Formula & Space group & Functional & Result \\
\hline
PbBi30TcSe40S8 & P1, No. 1 & r2SCAN+rVV10 & shear modulus 17 GPa; Young's modulus 43 GPa \\
cubic Na$_{6}$Li$_{16}$Au$_{7}$ & Fm$\bar{3}$m, #225 & r2SCAN & mean atomic volume 18.9 Å³/atom \\
orthorhombic BaCu$_{2}$Se$_{2}$(110) & - & r2SCAN & surface energy σ 0.55 J m-2 \\
orthorhombic Na$_{2}$AgSb & Cmcm, #63 & an optimally tuned hybrid (PBE-based) & tuned SR EXX fraction 37.0 %; WF spread Ω for the orbital used to tune the hybrid 3.73 Å² \\
monoclinic LiCuSc$_{2}$Se$_{4}$ & Pm, #6 & an optimally tuned hybrid (PBE-based) & tuned SR EXX fraction 33.1 %; WF spread Ω for the orbital used to tune the hybrid 2.47 Å² \\
orthorhombic BaCaYCuTeSe$_{3}$ & Cmc2$_{1}$, #36 & r2SCAN+rVV10 & net magnetic moment μ 0.00 μB per atom \\
orthorhombic aluminum vanadate (AlVO$_{4}$) & Cmcm, #63 & r2SCAN & formation energy -2.84 eV atom⁻¹ \\
orthorhombic Mn$_{2}$FeGaAl$_{2}$ & Amm2, #38 & r2SCAN & density ρ 5.90 g/cm^3; decomposition energy ΔE$_{d}$ (compound minus competing phases) -2 meV per atom; cohesive energy (E$_{coh}$) 3.80 eV atom⁻¹; electronic density of states at the Fermi level N(E$_{F}$) 0.52 per eV per atom \\
trigonal Sc$_{8}$C$_{3}$O$_{6}$ & P$\bar{3}$1m, #162 & r2SCAN & density ρ 3.90 g/cm^3; decomposition energy ΔE$_{d}$ (compound minus competing phases) 65 meV per atom; cohesive energy (E$_{coh}$) 6.83 eV atom⁻¹ \\
monoclinic Ca$_{3}$YSc$_{8}$O$_{16}$(10$\bar{1}$) & Pm, #6 & r2SCAN & surface energy σ 1.38 J m-2 \\
Ir3Pd13Sb16 & P2/m & r2SCAN & density ρ 9.94 g/cm^3; decomposition energy ΔE$_{d}$ (compound minus competing phases) 44 meV per atom; cohesive energy (E$_{coh}$) 4.00 eV atom⁻¹; electronic density of states at the Fermi level N(E$_{F}$) 0.48 per eV per atom \\
monoclinic Zr$_{2}$GeO$_{6}$(011) & C2/c, #15 & r2SCAN & surface energy σ 1.33 J m-2 \\